DFT results

Crystal & Case & Functional & Remark & Result \\
\hline
amorphous InGaZnO$_4$ generated with a cooling rate of 3 K/ps & Ga atom (with a share of the trapped electrons; neighbours O at 1.88, 1.94 and 1.97 Å; nearest metal Zn at 2.44 Å; 1.76 Å from the defect) at an O vacancy (charge 0; the missing O was bonded to 1 In, 1 Ga and 2 Zn; nearest metals Zn at 1.7 Å, Ga at 1.8 Å, Zn at 2.3 Å, In at 2.4 Å and Zn at 2.9 Å) & HSE06 on r²SCAN geometries & such values missed their lab check; a learned potential made the glass; the sign means little, as η is near 1 & ⁷¹Ga quadrupole coupling C_Q (eQV_zz/h) 29.2 MHz; η (EFG) 0.96 \\
amorphous InGaZnO_x (In/Ga/Zn molar ratio 1/3/2) & Ga atom (bonded to 4 O; 2.75 Å from the defect) at interstitial H (charge +1; as a hydroxyl; nearest metals Ga at 2.4 Å, Zn at 2.6 Å, In at 2.6 Å, Ga at 2.7 Å and Zn at 2.9 Å) & HSE06 on r²SCAN geometries & such values missed their lab check; a learned potential made the glass & ⁷¹Ga quadrupole coupling C_Q (eQV_zz/h) 19.5 MHz \\
amorphous Ga2O3 & Ga atom (bonded to 4 O; 3.51 Å from the defect) at an O vacancy (charge +2; the missing O was bonded to 4 Ga; nearest metals Ga at 1.9 Å, Ga at 2.1 Å, Ga at 2.4 Å, Ga at 2.6 Å and Ga at 3.1 Å) & LAK on r²SCAN geometries & such values missed their lab check; a learned potential made the glass & ⁷¹Ga quadrupole coupling C_Q (eQV_zz/h) -15.8 MHz \\
amorphous InGaZnO_x (In/Ga/Zn molar ratio 4/2/3) & Ga atom (bonded to 4 O; 3.28 Å from the defect) at an O vacancy holding two H (charge 0; as two H on metals; the missing O was bonded to 3 In; nearest metals In at 1.9 Å, In at 2.2 Å, In at 2.3 Å, Zn at 2.9 Å and Zn at 3.2 Å) & r2SCAN & such values missed their lab check; a learned potential made the glass; the sign means little, as η is near 1 & ⁷¹Ga quadrupole coupling C_Q (eQV_zz/h) -16.9 MHz; η (EFG) 0.99 \\
amorphous Ga-Zn oxide (Ga:Zn = 5:1) & Ga atom (bonded to 5 O; 2.08 Å from the defect) at an O vacancy holding one H (charge -1; as H on metal; the missing O was bonded to 2 Ga and 2 Zn; nearest metals Ga at 1.4 Å, Ga at 1.7 Å, Ga at 2.1 Å, Ga at 3.0 Å and Ga at 3.6 Å) & r2SCAN & such values missed their lab check; a learned potential made the glass; metals trap two of the electrons, and in HSE06 such forms are almost never as stable as charge +1 & ⁷¹Ga quadrupole coupling C_Q (eQV_zz/h) -19.1 MHz; η (EFG) 0.62 \\
amorphous Ga-Zn oxide (Ga:Zn = 2:1) & Ga atom (bonded to 4 O at 1.81 to 1.90 Å) (the lower in coupling of 2 such), defect-free, quenched sample 1 & LAK on r²SCAN geometries & such values missed their lab check; a learned potential made the glass & ⁷¹Ga quadrupole coupling C_Q (eQV_zz/h) 14.9 MHz \\
amorphous InGaZnO_x (In/Ga/Zn molar ratio 3/2/1) & Ga atom (bonded to 4 O; 3.75 Å from the defect) at an O vacancy holding two H (charge +2; as one H on metal and a hydroxyl; the missing O was bonded to 2 In and 1 Zn; nearest metals In at 1.9 Å, Zn at 2.3 Å, In at 2.6 Å, Ga at 2.9 Å and Ga at 3.3 Å) & r2SCAN & such values missed their lab check; a learned potential made the glass & ⁷¹Ga quadrupole coupling C_Q (eQV_zz/h) 29.0 MHz; η (EFG) 0.30 \\
amorphous In-Ga mixed oxide with a molar In-to-Ga ratio of 1:5 & Ga atom (bonded to 5 O; to 6 O without the defect; 2.48 Å from the defect) at an O vacancy (charge 0; the missing O was bonded to 1 In and 2 Ga; nearest metals In at 1.5 Å, Ga at 1.8 Å, Ga at 2.5 Å, Ga at 3.4 Å and Ga at 3.7 Å) & r2SCAN & such values missed their lab check; a learned potential made the glass & ⁷¹Ga quadrupole coupling C_Q (eQV_zz/h) 21.2 MHz; η (EFG) 0.29 \\